Calculated properties

With r2SCAN on HSE06 geometries, we obtain for the Mg-vacancy pair (MgZr–VO) in monoclinic ZrO2 (charge +1, spin 1/2, on the O site with 3 Zr at a mean 2.09 Å, about C1 symmetry, nucleus: O with 2 Zr at 2.01 to 2.12 Å and 1 Mg at 2.12 Å, 2.57 Å from the atom with the most spin) (remark: this charge is never the stable one) a ¹⁷O NQCC of 1.86 MHz and a Voronoi atomic spin population ρ of 0.100 electrons. Calculations on N on O's site next to Ti on Hf's site in monoclinic HfO2 in P21/c (charge 0, spin 1/2, on the O site with 3 Hf at a mean 2.08 Å, about C1 symmetry, nucleus: O with 1 Ti at 1.87 Å and 2 Hf at 2.12 to 2.19 Å, 2.65 Å from the atom with the most spin) with r2SCAN on HSE06 geometries (remark: this charge is never the stable one) yield a ¹⁷O NQCC of -1.31 MHz and a Voronoi atomic spin population ρ of 0.064 electrons. With r2SCAN on HSE06 geometries, we obtain for the Cl-F pair (ClO–FO) in sapphire (Al2O3) (charge +1, spin 1/2, about C1 symmetry, nucleus: O with 4 Al at 1.87 to 1.99 Å, 3.9 Å from the atom with the most spin) (remark: this charge is never the stable one; the sign means little, as η is near 1) a ¹⁷O NQCC of 2.52 MHz. With r2SCAN on HSE06 geometries, we obtain for Pd on the Ga site (PdGa) in β-Ga2O3 (charge 0, spin 1/2, on the Ga site with 6 O at a mean 2.00 Å, about C1 symmetry, nucleus: O with 3 Ga at 1.88 to 2.10 Å and 1 Pd at 2.06 Å, 2.06 Å from the atom with the most spin) a ¹⁷O NQCC of -2.87 MHz and a Voronoi atomic spin population ρ of 0.023 electrons.